Calculated properties

* orthorhombic Ra₂MgSb₂ in #72, substitutional Cs on the Ra site, sublattice concentration 1/12: r2SCAN meta-GGA theoretical maximum bandgap in the neighbourhood of the Fermi energy 1.164 eV, theoretical HOMO-LUMO gap 0.000 eV
* (101̄0) trigonal Sc₂Au₃In surface in #164, 12.3-Å-thick slab: r2SCAN meta-GGA mean distance to the closest neighbouring atom 2.804 angstrom, film thickness (nucleus to nucleus) 10.76 angstrom, minimum nearest-neighbour distance 2.715 angstrom
* orthorhombic Nb₆Cr₂Sn in #44: PET-OMat-S (machine-learned potential) bulk modulus B_0 158 GPa
* (110) tetragonal Hf₂ZrC₃ surface in #139, 4.6-Å-thick slab: vdW-DF3-opt2 theoretical energy gap 0.00 eV
* chalcopyrite silver indium sulfide: r2SCAN meta-GGA length of lattice vector a 5.899 angstrom, lattice parameter c 11.32 angstrom [experiment: a = 5.828, c = 11.19 Å (chalcopyrite, L.T., 298 K)]
* trigonal MgAs₂O₆ in #162: PBEsol+D3(BJ) (remark: doubtful) hole effective mass m_h* harmonically averaged over directions 3.246 m_0
* CaAsSe3 in P1, I substituting for Se (site 4 of 6), 1 in 18: HSE06 hybrid DFT theoretical HOMO-LUMO gap 0.000 eV
* Ru3Rh2CoAl6 in Immm, (001) surface, 6.3 Å film: r²SCAN+rVV10 electronic DOS in a window of about ±0.2 eV centered on the Fermi energy 0.513 states/eV per atom
* rhombohedral W₆Ni₇ in #166: r2SCAN meta-GGA V/N 12.7 Å^3/atom
* tetragonal Mg₁₂PdIn₃ in #123, neutral B interstitial, 32-atom supercell: rMS-RPBEl electronic DOS in a window of about ±0.4 eV centered on the Fermi energy 0.402 states/eV per atom
* (0001) hexagonal Au₂Bi₃ surface in #194, 13.3-Å-thick slab: r2SCAN meta-GGA electron work function 4.21 eV
* (0001) rhombohedral Mg₂Sc₂Ag₃ surface in #166, 14.2-Å-thick slab: r²SCAN+SOC electron work function 3.70 eV
* (100) tetragonal BaAuSn₃ surface in #107, 10.0-Å-thick slab: GGA-PBEsol γ_surf 0.54 J m-2
* La6CO5 in C2/m, (010) surface, 5.5 Å film: HSE06 hybrid DFT theoretical energy gap 0.00 eV
* hexagonal Fe₃In in #194: WC electronic DOS in a window of about ±0.2 eV centered on the Fermi energy 0.639 states/eV per atom, DOS spin polarization near E_F -45.27 %, largest on-site spin moment 2.271 μB
* (110) cubic ThIrBi surface in #216, 12.0-Å-thick slab: r²SCAN+SOC CBM depth below vacuum 3.52 eV
* rhombohedral In₂Al₂BAs₅ in #160, neutral In vacancy (site 1 of 2), 40-atom supercell, elemental reference states: AM05 (remark: doubtful: it includes the strain energy of another functional's geometry) formation energy 1.69 eV
* tetragonal Ca₂SF₂ in #139: GGA-PBEsol (remark: doubtful: it relaxed to a cell whose proportions differ from the given one's by over 8%) elastic constant C44 6.49 GPa, Poisson's ratio (Hill) 0.352
* (110) tetragonal BeSnSb₂ surface in #122, 10.7-Å-thick slab: r2SCAN meta-GGA γ_surf 0.70 J m-2
* orthorhombic Na₂Pd₃O₄ in #71, substitutional Fe on the Pd site (site 2 of 2), sublattice concentration 1/12: HSE12 theoretical maximum bandgap in the neighbourhood of the Fermi energy 2.469 eV, theoretical HOMO-LUMO gap 2.469 eV, net spin magnetic moment per cell 4 μB, largest on-site spin moment 3.578 μB
* trigonal AuCu₂InSn₄ in #164, substitutional Pd on the Cu site, sublattice concentration 1/8: r2SCAN meta-GGA length of lattice vector a 4.356 angstrom, lattice parameter c 10.77 angstrom, average distance from the impurity site to the 8 nearest atoms 2.766 angstrom, ΔV/V (per-atom volumes) 0.404 %
* W2MoSe4Te2 in Cm: PET-OMAD-S+D3(BJ) (machine-learned potential) V/N 20.1 Å^3/atom
* orthorhombic cesium lead bromide in #63, substitutional Cl on the Br site (4-fold site), sublattice concentration 1/18: HSE06 hybrid DFT (remark: doubtful: it includes the strain energy of another functional's geometry) substitutional energy -0.23 eV
* monoclinic Ba₃In₂Ge₄ in #12: GGA-PBEsol E_f -0.54 eV/atom